First-principles data

Ti₅Si₃ (P6₃/mcm), Mn5Si3-type structure, in tension along [10-10], other stresses relaxed | r2SCAN | transverse strain perpendicular to the loading direction and to [1̄21̄0] at 15% tensile strain -1.7 % | transverse strain perpendicular to the loading direction and to [1̄21̄0] at 17.5% tensile strain -2.0 %
clean iridium (111) surface, ordered monolayer of the thiol C11H25NS (R-SH → RS* + ½ H2, R = 11-aminoundecyl), 3.93 molecules per nm², 1 per cell | r2SCAN+rVV10 on rev-vdW-DF2 geometries (remark: not checked against measurements; a thicker slab probably binds a little more strongly) | energy change per molecule on reaction of the gas with the uncoated surface (negative if energy is released) -2.92 eV
reaction MoHCp(CO)3* → MoH(cyclo[CCHCHCHCH])(CO)3* + H* on Mo(110) precovered with 11.4 O per nm², 1.75 nm² cell | harmonic transition-state theory on r2SCAN+rVV10//rev-vdW-DF2 (remark: the same calculation in rev-vdW-DF2 missed its lab check on clean surfaces' barriers; a bond is so stretched that an adsorbate may be little more than its pieces; it may split as it lands; the layer has a lower arrangement that the search missed; the barrier may be far too high, as the path may not begin at the reactant's lowest pose; may be too fast, as any rise to the separated fragments isn't counted) | lg(k_fwd/s⁻¹) at 200 °C -12.4 | lg(k_fwd/s⁻¹) at 300 °C -8.0 | lg(k_fwd/s⁻¹) at 400 °C -4.9
gaseous AlMeI, name: iodo(methyl)aluminium | G0W0@ωB97X-D3(BJ)//ωB97X-D3(BJ) (remark: not checked against measurements) | binding energy of occupied level 1, counted from the highest, with levels of like energy grouped 7.9 eV | binding energy of occupied level 2, counted from the highest, with levels of like energy grouped 9.9 eV | binding energy of occupied level 3, counted from the highest, with levels of like energy grouped 10.0 eV | binding energy of occupied level 4, counted from the highest, with levels of like energy grouped 10.6 eV | binding energy of occupied level 5, counted from the highest, with levels of like energy grouped 11.1 eV | binding energy of occupied level 6, counted from the highest, with levels of like energy grouped 12.8 eV
rhombohedral BaTiO₃, vanadium dopant on a Ti site | HSE06 | nearest-neighbor V-O distance (charge state -2) 2.11 angstrom | magnitude of the V displacement from its lattice site for defect charge -2 0.17 angstrom | nearest-neighbor V-O distance (charge state -3) 2.12 angstrom | magnitude of the V displacement from its lattice site for defect charge -3 0.15 angstrom
zinc-blende ZnTe | r2SCAN | Te–Zn distance to the 4 nearest Zn neighbors 2.65 angstrom | force constant k of the Te–Zn stretch (4 nearest Zn atoms) 3.4 eV/Å²
an α-In2Se3-type monolayer of Ga2Se2Te (Se-Ga-Se-Ga-Te from the bottom), the polar form is the one with its fourfold metal below, uniform polarization reversal at fixed lattice, starting with the fourfold metal below and sixfold above, s is the path length over all atoms | r2SCAN+rVV10 (remark: not checked against measurements) | electrostatic potential difference at s = 2.52 Å (top vacuum minus bottom vacuum) 0.34 V | electrostatic potential difference at s = 2.83 Å (top vacuum minus bottom vacuum) 0.55 V | electrostatic potential difference at s = 3.24 Å (top vacuum minus bottom vacuum) 0.80 V | electrostatic potential difference at s = 3.64 Å (top vacuum minus bottom vacuum) 1.04 V | electrostatic potential difference at s = 4 Å (top vacuum minus bottom vacuum) 1.27 V | electrostatic potential difference at s = 4.35 Å (top vacuum minus bottom vacuum) 1.43 V
ZrSiO₄ (I4₁/amd), H interstitial (Hᵢ), charge 0, spin 1/2, about C1 symmetry, nucleus: O with 1 H at 0.99 Å, 1 Si at 1.69 Å and 2 Zr at 2.32 to 2.46 Å, 2.32 Å from the atom with the most spin | HSE06 (remark: this charge is never the stable one) | ¹⁷O A-tensor eigenvalue of smallest magnitude 3.48 MHz | principal component of A(¹⁷O) with the second-largest magnitude 6.22 MHz | ¹⁷O principal hyperfine coupling constant (largest in magnitude) 6.50 MHz | core correction A_1c to the ¹⁷O Fermi-contact hyperfine coupling -0.02 MHz